Calculated properties

Zr3GeO8 (space group I-42m) / PBE0@PBE / calculated minimum vertical band gap 6.872 eV
Hf1 O8 Ti2 Zr1 (space group Pmm2) / DFT-HSE06 / calculated minimum vertical band gap 3.742 eV